DFT results

| crystal | case | theory | remark | result |
|---|---|---|---|---|
| a-Al2O3 (7.2 OH/nm²) | MoCl5 adsorbed on a full inhibitor layer of benzotriazole (bound by benzotriazole + OH* → C6H4N3* + H2O; 3.6 per nm²), less one molecule per cell,, 10 Pa gas pressure, 1.11 nm² cell | transition-state theory on rev-vdW-DF2//r2SCAN+rVV10 | not checked against measurements; one patch of a glass that a learned potential made; the slab has a lower form; with estimated vibrations | base-10 logarithm of the equilibrium fractional coverage of the intact adsorbate at 400 °C, without reactions -5.1 |
| bare ruthenium(0001) | dichlorobis(cyclopentadienyl)hafnium adsorbed on a full inhibitor layer of bis(dimethylamino)dimethylsilane (bound by SiMe2(NMe2)2 → SiC6H17N2* + ½ H2; 1.9 per nm²), 10 Pa gas pressure, 1.57 nm² cell | transition-state theory on r2SCAN+rVV10 | not checked against measurements; with estimated vibrations | base-10 logarithm of the equilibrium fractional coverage of the intact adsorbate at 250 °C, without reactions -8.4 |
| bare tungsten(110) | bis(ethylcyclopentadienyl)ruthenium adsorbed on a full inhibitor layer of butylphosphonic acid (bound by BuPO3H2 → PC4H10O3* + ½ H2; 5.4 per nm²), less one molecule per cell,, 10 Pa gas pressure, 1.48 nm² cell | transition-state theory on r2SCAN+rVV10 | not checked against measurements; the reference layer relaxed to a lower form; with estimated vibrations | base-10 logarithm of the equilibrium fractional coverage of the intact adsorbate at 250 °C, without reactions -9.7 |
| SiOCH, modeled as methylated amorphous SiO2 with 2.8 Si-CH3 and 1.4 OH per nm² | trihydrido(trimethylamine)aluminium adsorbed, 10 Pa gas pressure, 1.45 nm² cell | transition-state theory on HSE06-D3(BJ)//r2SCAN+rVV10 | not checked against measurements; one patch of a glass that a learned potential made; the slab may have a lower form | base-10 logarithm of the equilibrium fractional coverage of the intact adsorbate at 250 °C, without reactions -4.9 |
| bare molybdenum(110) | TaCl5 adsorbed on a full inhibitor layer of aniline (bound by aniline → C6H6N* + ½ H2; 2.6 per nm²), less one molecule per cell,, 10 Pa gas pressure, 1.54 nm² cell | transition-state theory on r2SCAN+rVV10 | not checked against measurements; with estimated vibrations | base-10 logarithm of the equilibrium fractional coverage of the intact adsorbate at 400 °C, without reactions 0.0 |
| a-Si3N4 surface bearing 4.3 NH2 groups and 4.3 NH groups per nm² | (cyclopentadienyl)trimethoxohafnium adsorbed on a full inhibitor layer of acetic acid (bound by AcOH + NH2* → C2H3O2* + NH3; 4.3 per nm²), less one molecule per cell,, 10 Pa gas pressure, 1.16 nm² cell | transition-state theory on r2SCAN+rVV10 | not checked against measurements; one patch of a glass that a learned potential made; the slab has a lower form; with estimated vibrations | base-10 logarithm of the equilibrium fractional coverage of the intact adsorbate at 250 °C, without reactions -5.6 |
| clean TiN (100) facet | MoCl5 adsorbed on a full inhibitor layer of hexanethiol (bound by HexSH → C6H13S* + ½ H2; 5.6 per nm²), less one molecule per cell,, 10 Pa gas pressure, 1.78 nm² cell | transition-state theory on optB88-vdW//r2SCAN+rVV10 | not checked against measurements; the adsorbed precursor is ionized, so this holds only at about one per cell; with estimated vibrations | base-10 logarithm of the equilibrium fractional coverage of the intact adsorbate at 400 °C, without reactions -4.5 |
| a-HfO2 (6.7 OH/nm²) | (cyclopentadienyl)tris(dimethylamido)hafnium adsorbed on a full inhibitor layer of ethanethiol (bound by EtSH + OH* → C2H5S* + H2O; 3.3 per nm²), less one molecule per cell,, 10 Pa gas pressure, 1.19 nm² cell | transition-state theory on r2SCAN+rVV10 | not checked against measurements; one patch of a glass that a learned potential made; with estimated vibrations | base-10 logarithm of the equilibrium fractional coverage of the intact adsorbate at 250 °C, without reactions -4.4 |
| bare copper(111) | (diisopropylamino)silane adsorbed on a full inhibitor layer of butanethiol (bound by BuSH → C4H9S* + ½ H2; 6.1 per nm²), 10 Pa gas pressure, 1.48 nm² cell | transition-state theory on rev-vdW-DF2//r2SCAN+rVV10 | not checked against measurements; with estimated vibrations | base-10 logarithm of the equilibrium fractional coverage of the intact adsorbate at 250 °C, without reactions -11.1 |